Simulation summary

one Si atom on free-standing graphene with a single C vacancy whose 3 rim atoms are replaced by N; RPBE-D3(0) on r2SCAN+rVV10 geometries (remark: r2SCAN+rVV10 missed the one such barrier measured; only between two bound sites, not for getting free; leaving the opening costs more; partly strain, at r2SCAN+rVV10's lattice constant); energy barrier for passing through the sheet from the landing site 3.77 eV
Cs adatom on a free-standing 1T-HfS<sub>2</sub> monolayer with a nearest-neighbour S divacancy across the layer, one vacancy in the top and one in the bottom face; r2SCAN+rVV10 (remark: not checked against measurements); energy barrier for passing through the monolayer from the landing site 3.84 eV
one Sr atom on unsupported monolayer 1H-MoS<sub>2</sub> with a 21.8° tilt boundary of pentagon-heptagon pairs, Mo-Mo bonded; r2SCAN+rVV10 (remark: not checked against measurements; assumes that the spin changes freely); energy barrier for passing through the monolayer from the landing site 7.17 eV
lone Cr atom on unsupported monolayer 1H-MoS<sub>2</sub> with one S vacancy on the upper face, under 6% in-plane biaxial tension; rev-vdW-DF2 on r2SCAN+rVV10 geometries (remark: not checked against measurements; from below, a trap on the path costs more to leave; this method shows no barrier at that structure); E<sub>b</sub>(bottom→top) through the sheet, referenced to the landing site -0.04 eV
Ca adatom on a free-standing 1H-MoTe<sub>2</sub> monolayer with a V_Te2 column vacancy (top and bottom Te of the same column missing); r2SCAN+rVV10 (remark: not checked against measurements; assumes that the spin changes freely; leaving the opening costs more); energy barrier for passing through the monolayer from the landing site 1.03 eV
one O atom on free-standing graphene with a divacancy whose 4 rim atoms are replaced by O; HSE06-D3(BJ) on r2SCAN+rVV10 geometries (remark: r2SCAN+rVV10 missed the one such barrier measured; bonds of the sheet break open; a lower site may be missing; only between two bound sites, not for getting free; changing places with one of the sheet's atoms may be far easier; changing places with one of the sheet's atoms is probably far easier; partly strain, at r2SCAN+rVV10's lattice constant); energy barrier for passing through the sheet from the landing site 1.90 eV
single Cs adatom on suspended monolayer 1H (trigonal prismatic) MoS<sub>2</sub> with one Mo site occupied by Re; HSE06+rVV10 on r2SCAN+rVV10 geometries (remark: not checked against measurements; assumes that the spin changes freely); energy barrier for passing through the monolayer from the landing site 12.60 eV; E<sub>b</sub> for penetration through the sheet, from the most stable site 12.67 eV
Cd adatom on a free-standing 1T-ZrS<sub>2</sub> monolayer with a nearest-neighbour S divacancy across the layer, one vacancy in the top and one in the bottom face; r2SCAN+rVV10 (remark: not checked against measurements; the empty opening is metastable); energy barrier for passing through the monolayer from the landing site 1.63 eV
lone Pd atom on unsupported monolayer 1H-MoS<sub>2</sub> with one S vacancy on the upper face, under 6% in-plane biaxial tension; r2SCAN+rVV10 (remark: not checked against measurements; from below, a trap on the path costs more to leave); crossing barrier from the upper face to the lower face, with the landed adatom as initial state 2.02 eV; E<sub>b</sub>(bottom→top) through the sheet, referenced to the landing site 0.51 eV
Cs adatom on free-standing 1H-WSe<sub>2</sub> monolayer with a WSe_3 vacancy cut from the upper face, one W removed with three of its Se neighbours; rev-vdW-DF2 on r2SCAN+rVV10 geometries (remark: not checked against measurements; the saddle is unconfirmed); crossing barrier from the upper face to the lower face, with the landed adatom as initial state 3.99 eV; E<sub>b</sub>(bottom→top) through the sheet, referenced to the landing site 3.97 eV
Hf adatom on free-standing O-doped 1H-MoTe<sub>2</sub> monolayer (one upper-face Te replaced by O); HSE06+rVV10 on r2SCAN+rVV10 geometries (remark: not checked against measurements; the top is a crossing of two electronic states; the atom pulls one of the sheet's from its place; from below, a trap on the path costs more to leave; assumes that the spin changes freely); crossing barrier from the upper face to the lower face, with the landed adatom as initial state 4.45 eV; E<sub>b</sub>(bottom→top) through the sheet, referenced to the landing site 0.22 eV
Sr adatom on free-standing O-doped 1H-WS<sub>2</sub> monolayer (one upper-face S replaced by O); r2SCAN+rVV10 (remark: not checked against measurements; assumes that the spin changes freely); crossing barrier from the upper face to the lower face, with the landed adatom as initial state 8.84 eV; E<sub>b</sub>(bottom→top) through the sheet, referenced to the landing site 8.04 eV
Fe adatom on free-standing 1H-MoSe<sub>2</sub> monolayer with a MoSe_3 vacancy cut from the upper face, one Mo removed with three of its Se neighbours; rev-vdW-DF2 on r2SCAN+rVV10 geometries (remark: not checked against measurements; leaving the opening costs more); crossing barrier from the upper face to the lower face, with the landed adatom as initial state 0.31 eV; E<sub>b</sub>(bottom→top) through the sheet, referenced to the landing site 0.14 eV
one Sr atom on free-standing monolayer 1T-HfS2 with one S vacancy in the upper face; r2SCAN+rVV10 (remark: not checked against measurements; the path didn't fully converge; assumes that the spin changes freely); crossing barrier from the upper face to the lower face, with the landed adatom as initial state 3.51 eV; E<sub>b</sub>(bottom→top) through the sheet, referenced to the landing site 3.05 eV
one Cl atom on freestanding graphene bearing a divacancy whose 4 pore-rim carbon atoms have been exchanged for O; RPBE-D3(0) on r2SCAN+rVV10 geometries (remark: r2SCAN+rVV10 missed the one such barrier measured; bonds of the sheet break open; the atom probably desorbs more easily than it passes; partly strain, at r2SCAN+rVV10's lattice constant); energy barrier for passing through the sheet from the landing site 2.28 eV
Re adatom on freestanding 1H-MoS<sub>2</sub> (monolayer) with a triple S-column vacancy around one ring; r2SCAN+rVV10 (remark: not checked against measurements; a trap on the path costs more to leave; leaving the opening costs more); energy barrier for passing through the monolayer from the landing site 0.92 eV
single Pb atom on freestanding 1H-MoS<sub>2</sub> monolayer with two adjacent S column vacancies (four S atoms missing); HSE06+rVV10 on r2SCAN+rVV10 geometries (remark: not checked against measurements); energy barrier for passing through the monolayer from the landing site 2.69 eV
one Pb atom on a free-standing octahedral (1T) HfSe<sub>2</sub> monolayer missing one Se atom from its upper face; rev-vdW-DF2 on r2SCAN+rVV10 geometries (remark: not checked against measurements; may not be converged; assumes that the spin changes freely); crossing barrier from the upper face to the lower face, with the landed adatom as initial state 3.60 eV; E<sub>b</sub>(bottom→top) through the sheet, referenced to the landing site 2.46 eV
one Cl atom on freestanding h-BN monolayer with a 4-atom nanopore (one B and its 3 nearest neighbours missing); RPBE-D3(0) on r2SCAN+rVV10 geometries (remark: r2SCAN+rVV10 missed the one such barrier measured; bonds of the sheet break open; only between two bound sites, not for getting free; leaving the opening costs more; partly strain, at r2SCAN+rVV10's lattice constant); energy barrier for passing through the sheet from the landing site 1.09 eV
one Hf atom on a free-standing octahedral (1T) HfSe<sub>2</sub> monolayer missing one Se atom from its upper face; rev-vdW-DF2 on r2SCAN+rVV10 geometries (remark: not checked against measurements; may not be converged; a trap on the path costs more to leave); crossing barrier from the upper face to the lower face, with the landed adatom as initial state 1.47 eV; E<sub>b</sub>(bottom→top) through the sheet, referenced to the landing site 1.52 eV
one Hf atom on free-standing monolayer 1T-TiS2 with one S vacancy in the upper face; rev-vdW-DF2 on r2SCAN+rVV10 geometries (remark: not checked against measurements; the atom pulls one of the sheet's from its place; a trap on the path costs more to leave; from below, a trap on the path costs more to leave); crossing barrier from the upper face to the lower face, with the landed adatom as initial state 0.75 eV; E<sub>b</sub>(bottom→top) through the sheet, referenced to the landing site 0.76 eV
one In atom on free-standing monolayer 1H-MoS2 with one S vacancy in the upper face, at 6% biaxial tension; HSE06+rVV10 on r2SCAN+rVV10 geometries (remark: not checked against measurements; assumes that the spin changes freely); crossing barrier from the upper face to the lower face, with the landed adatom as initial state 2.55 eV; E<sub>b</sub>(bottom→top) through the sheet, referenced to the landing site 2.31 eV
one Pb atom on free-standing monolayer h-BN with a four-atom hole (one N and its three neighbours) whose 6 rim atoms are replaced by O; rev-vdW-DF2 on r2SCAN+rVV10 geometries (remark: not checked against measurements; assumes that the spin changes freely); energy barrier for passing through the monolayer from the landing site 1.07 eV
one V atom on free-standing monolayer 1H-WSe2 with two neighbouring empty Se columns; RPBE on r2SCAN+rVV10 geometries (remark: not checked against measurements; leaving the opening costs more); energy barrier for passing through the monolayer from the landing site 1.14 eV